Calculated properties

According to RPBE//r2SCAN+rVV10, the reaction SiH4(g) → SiH3* + H* (dissociative adsorption; SiH3 goes to the As atom and H to the Ga atom) at a threefold atom at the trench's edge and the dimer atom that it bears (bare Ga and bare As) on clean GaAs(001) β2(2×4) (in-plane supercell area 2.55 nm²) (remark: r2SCAN+rVV10 missed its lab check on barriers) has an activation barrier (from the adsorbed state) of 1.06 eV, a transition-state energy (relative to the separated reactants) of 1.18 eV, a reverse barrier of 1.29 eV and an overall barrier (largest rise from any state to a later one) of 1.18 eV. At the r²SCAN level, an N dangling bond (backed by two Si) with added H near the interface of Si3N4 on Si(001) (0.4 Å into the amorphous Si3N4 from interface 1) (remark: one site in one model; this method missed its lab check) shows a N-H bond length (charge state 0) of 1.014 Å, a harmonic N-H stretch wavenumber (charge state 0) of 3489 cm-1, an anharmonic N-H stretch wavenumber (charge state 0) of 3329 cm-1, a harmonic N-D stretch wavenumber (charge state 0) of 2549 cm-1 and an anharmonic N-D stretch wavenumber (charge state 0) of 2463 cm-1. At the r²SCAN level, O-site Cl in amorphous In-Ga mixed oxide ([In]:[Ga] = 1:1) (remark: a learned potential made the glass; not checked against measurements) shows a standard deviation over sites of the reaction energy of filling the O vacancy (from ½Cl2, charge +2 when empty and +1 when filled, Fermi level at the conduction band minimum) of 0.71 eV. According to transition-state theory on r2SCAN+rVV10, HfCl4 adsorbed on a full inhibitor layer of acetic acid (bound by AcOH → C2H3O2* + ½ H2; 7.6 per nm²) on bare Ru(0001) (1.57 nm² cell, gas at 10 Pa) (remark: not checked against measurements; with estimated vibrations) has a log10 of the equilibrium fractional coverage by the intact molecule, ignoring reactions (250 °C) of -9.9. According to scalar-relativistic Hartree-Fock, a two-atom system of uncharged Ge and Nb in free space (lowest state found, referenced to the free atoms) (remark: not checked against measurements) has an interaction energy (0.7 Å apart) of 619.1 eV, an interaction energy (0.8 Å apart) of 373.5 eV, an interaction energy (0.9 Å apart) of 237.4 eV, an interaction energy (1 Å apart) of 155.2 eV, an interaction energy (1.1 Å apart) of 102.2 eV and an interaction energy (1.2 Å apart) of 67.44 eV. At the r2SCAN molecular dynamics level, the recoil ejection of Cl from the surface of initially bare Si(100), with buckled dimers (p(2×2)), then modified (added Cl: 1.7 per nm²) (kick along the outward normal to the Cl atom, which has 1 Cl-Si bond to the surface and is outermost, 1.18 nm² cell at 0 K, one trajectory after a recoil of 5.063 eV) shows a force pulling the Cl back (at 10.15 fs) of 2.61 eV/Å, a force pulling the Cl back (at 22.47 fs) of 2.31 eV/Å, a force pulling the Cl back (at 37.7 fs) of 1.78 eV/Å, a force pulling the Cl back (at 57.33 fs) of 0.96 eV/Å and a force pulling the Cl back (at 80.94 fs) of 0.46 eV/Å. According to binary-encounter-Bethe (BEB) theory on Hartree-Fock orbitals with an ωB97M-V threshold, gaseous In(O2CH) (name: (formato)indium) (remark: not checked against measurements) has a total electron-impact ionization cross section at 10 eV of 0.130 Å², a total electron-impact ionization cross section at 12 eV of 0.494 Å², a total electron-impact ionization cross section at 15 eV of 1.29 Å², a total electron-impact ionization cross section at 20 eV of 2.75 Å², a total electron-impact ionization cross section at 30 eV of 5.07 Å² and a total electron-impact ionization cross section at 50 eV of 7.44 Å². At the transition-state theory on optB88-vdW//r2SCAN+rVV10 level, the reaction O-H* + HfCl4 → O-HfCl3* + HCl at a full inhibitor layer of trimethoxy(propyl)silane (bound by Si(nPr)(OMe)3 + H* → SiC5H13O2* + CH4O; 2.3 per nm²) on hydroxylated m-ZrO2(-111) with 4.5 bridging OH/nm² (1.33 nm² surface unit cell, gas-phase pressure of 10 Pa) (remark: not checked against measurements; other bonds change too; with estimated vibrations) shows a log10 of the net rate per site in s⁻¹, ignoring competing reactions (150 °C) of -9.5, a log10 of the net rate per site in s⁻¹, ignoring competing reactions (250 °C) of -7.9 and a log10 of the net rate per site in s⁻¹, ignoring competing reactions (350 °C) of -6.8. At the r2SCAN ΔSCF level, an O atom (neighbours Zn at 1.94 Å (which has 4 O), Zn at 1.97 Å (4 O), In at 2.29 Å (5 O), In at 2.47 Å (6 O); 1.57 Å from the defect) at an O vacancy holding one H (charge -1; as H on metal; the missing O was bonded to 2 In and 2 Zn; nearest metals Zn at 1.8 Å, In at 2.0 Å, In at 2.3 Å, Zn at 2.4 Å and Zn at 3.3 Å) in amorphous In-Zn-O with In:Zn = 1:3 (remark: not checked against measurements; a learned potential made the glass; it may ionize in a larger cell; metals trap two of the electrons, and in HSE06 such forms are almost never as stable as charge +1; without the cell's charged background, about 0.2 eV higher per unit of positive charge) shows a core-level O 1s binding-energy shift (relative to its element's mean in the defect-free film) of -0.69 eV. At the r2SCAN+rVV10 level, a gain peak (mostly the antisymmetric C-H stretch of CH3 bonded to Si; the lower in wavenumber of 2 such) in the infrared difference spectrum (after less before, reacting groups only, field normal to the surface, 20 cm-1 line width) of the step O-H* + SiMe2(NMe2)2 → O-SiMe2(NMe2)* + HNMe2 on hydroxylated α-Al2O3(0001) surface with 15.3 bridging OH groups per nm² (1.4 nm² per periodic cell) (remark: such values missed their lab check in r2SCAN+rVV10; the product may have lower forms) shows a harmonic wavenumber of 3081 cm-1. At the a collision-limit estimate on r2SCAN-D4//PBE0-D3(BJ) level, the gas-phase reaction La(iPr-fmd)3 → La(iPr-fmd)2 + iPr-fmd (iPr-fmd: N,N'-diisopropylformamidinato) (remark: not checked against measurements) shows a log10 of an upper bound on the high-pressure rate constant in s⁻¹ (200 °C) of -27.7, a log10 of an upper bound on the high-pressure rate constant in s⁻¹ (300 °C) of -18.9 and a log10 of an upper bound on the high-pressure rate constant in s⁻¹ (400 °C) of -12.8. At the r²SCAN level, Ru at an Ni site in a-Ni55W45 (unweighted average over sites) (remark: not checked against measurements; a learned potential made the glass) shows a substitution energy (against bulk Ru and bulk Ni) of 0.11 eV.